Crystal, Space group, System, Theory, Remark, Result
α-phase Ga2O3 (space group R-3c) with 2.08% of the O atoms replaced by Cl (1.3×10²¹ cm⁻³), -, "neutral dopants on a regular lattice, r2SCAN cell of the dopant-free crystal, SOC off", HSE06 on r2SCAN geometries, not checked against measurements, εF − εc for the undoped host with a jellium background at matched electron concentration 1.335 eV
TaC, No. 225, "free-standing (100) slab, 2.23 nm thick,, conduction along [011] at 300 K, 10 atomic planes thick", PBEsol on rescaled r2SCAN geometries, not checked against measurements, width-normalised ballistic conductance for a chemical potential shift of -0.2 eV 27.2 G₀/nm; width-normalised ballistic conductance for a chemical potential shift of -0.1 eV 27.9 G₀/nm; width-normalised ballistic conductance for a chemical potential shift of +0.1 eV 30.1 G₀/nm; width-normalised ballistic conductance for a chemical potential shift of +0.2 eV 34.3 G₀/nm
gaseous AsH(OiPr)2, -, name: diisopropoxyarsine, ωB97M-V//ωB97X-D3(BJ), not checked against measurements, vertical ionization potential 9.51 eV; first adiabatic ionization energy 8.58 eV; EA_ad 0.08 eV; anion vertical electron detachment energy (VEDE) 2.21 eV
N/Rh(100) penetration TS, -, "10.4 N nm⁻² adsorbed layer with 6 atoms per cell, most weakly bound atom, between its lowest-energy site at depth 0 to 2.15 Å and that at depth 2.15 to 4.3 Å, other atoms of the layer left on the surface", rev-vdW-DF2, "a whole plane shifted sideways, so it may depend on the slab's size", h_N above the clean-surface top atomic plane -0.82 angstrom; d_min(N–Rh) 1.82 angstrom; distance d_N–N to the nearest neighbouring N of the overlayer 3.03 angstrom; Bader net atomic charge Q(N) -0.68 e
bare TiN(100), -, "C atom (bonded to N and 4 Ti of the surface) of reacted CF (split into C (on N and Ti) and F (on Ti)), coverage 0.86 per nm²", PBEsol ΔSCF on r2SCAN+rVV10 geometries, not checked against measurements; other products may be lower, C 1s BE shift from C with 4 bonded H neighbors in CH4 vapor (WF of the adsorbate-free surface added) -4.40 eV
"free-standing HfO2 slab (parent phase: monoclinic P21/c, orientation: (001), cation layers: 6)", -, "unpassivated slab, 2×1 in-plane supercell, 1 Y in place of Hf and 1 H interstitial per 53 Å², dopants in the second cation plane", PBEsol on r2SCAN+rVV10 geometries, not checked against measurements; includes a move of the H to the surface, E_sol relative to bixbyite Y2O3 and H2O (taken up) and monoclinic HfO2 (given off) -0.771 eV per Y; change in vacuum-level offset upon doping (face nearer the dopants minus far face) -0.96 eV
hexagonal La2O3, -, "aluminum-vacancy pair (Al_La–V_O), charge -2, spin 1, on the O site with 4 La at a mean 2.39 Å, about C1 symmetry, nucleus: O with 4 La at 2.32 to 2.43 Å, 4.65 Å from the atom with the most spin, mean of 2 alike", PBEsol on HSE06 geometries, the ground state is unsure; probably depends on the cell's size, isotropic hyperfine interaction with the oxygen-17 nucleus -0.17 MHz; ¹⁷O anisotropic hfi parameter (A∥ − a)/2 -1.55 MHz; ¹⁷O CQ 0.93 MHz; N↑ − N↓ in the atom's Voronoi cell 0.071 electrons
diamond cubic Si, No. 227, "platinum-selenium pair (Pt_Si–Se_Si), charge +1, spin 1/2, about C1 symmetry, nucleus: Pt with 3 Si at 2.32 to 2.34 Å and 1 Se at 2.52 Å, part of the defect and with the most spin", DFT-HSE06, "transition-metal guests' couplings missed their lab check; sensitive to the k-mesh; much of the isotropic part may be the PAW potential's error; rough, as it's sensitive to the k-mesh; the orbital term is left out, and may be large", ¹⁹⁵Pt hyperfine A-tensor eigenvalue closest to zero 296 MHz; principal component of A(¹⁹⁵Pt) with the middle absolute value -558 MHz; ¹⁹⁵Pt principal hyperfine coupling constant (largest in magnitude) -640 MHz; ¹⁹⁵Pt isotropic hyperfine constant from core spin polarization -112 MHz
the gas-phase ligand exchange HfCl4 + SiF4 → HfCl3F + SiClF3, -, -, CCSD(T)//ωB97X-D3(BJ), not checked against measurements, enthalpy change from reactants to products at 298 K 39.6 kJ/mol
NiCl2* dissociation to NiCl* and Cl* on the Ni/Si-terminated NiSi(111) surface with 2.6 preadsorbed Si atoms per nm², -, lateral cell area: 1.16 nm², rev-vdW-DF2, this method puts whole depositions too far uphill; it may split as it lands, ΔE of reaction with adsorbates at infinite separation -0.58 eV
"P42/nmc tetragonal Hf0.5Zr0.5O2, Gd on 12.5% of cation sites, compensating O vacancies on 3.12% of O sites", -, "Hf14Zr14Gd4O62 SQS supercell, one configuration, matched to the polar phase's (001) plane at -2% biaxial strain, own lowest-energy orientation", r2SCAN+rVV10, "this method missed its lab check; the tetragonal cell is distorted, and is tetragonal only on average; nearer to cubic than to tetragonal", energy relative to the polar orthorhombic Pca2_1 film -35.1 meV per formula unit
H2O2-mediated oxidation of the silicon model compound Si(SiH3)3–H at the Si–H bond in aqueous solution, -, concerted (one-step) oxidation with 1 M etchant and no further explicit water molecules, r2SCAN-D4/SMD//B3LYP-D4, "this method missed its lab check; a closed shell was kept, though an open one is lower", "TS free energy vs. isolated reactants (Si-O and H-O made, Si-H and O-O broken, with H transfer) at 25 °C 99.4 kJ/mol"
zinc-blende ZnS, No. 216, magnesium replacing zinc, DD-RSH-CAM, -, single stable charge state of the dopant 0.00 e
third transition state in the aqueous cleavage of the B-N bond of B(NH2)2-NHB(NH2)2 (a cluster model of boron nitride) by HF, -, "3 further explicit waters, etchant at 1 mol/L, associative path; at this point: H transfer", ωB97M-V/SMD//B3LYP-D4, -, Wiberg bond index of the B–N bond to the leaving group 0.64; IAO charge on the central B atom 0.86 e; IAO charge q(N) of the leaving atom -0.71 e
"free-standing GeO2 in the rutile structure (P42/mnm, (110) slab, thickness = 4 cation layers)", -, "2×1 (36 Å²), 1×[O ⟶ 2 Cl] on each face", r2SCAN+rVV10, not checked against measurements, "cation layer 1 effective coordination number (layers numbered from the surface, mean of top and bottom) 5.5; cation layer 2 effective coordination number (layers numbered from the surface, mean of top and bottom) 5.9"
an extra Rh atom in amorphous SiO2 of low density, -, "charge 0, mean over cells", DFT-r2SCAN, the glass is a bond-switching model, QTAIM charge of Rh at the transition state of migration 0.05 e; net spin moment at the migration saddle point 1 μ_B; shortest interatomic distance to Rh at the migration transition state 2.33 angstrom; network deformation energy of the glass in the activated state of the diffusion hop 1.05 eV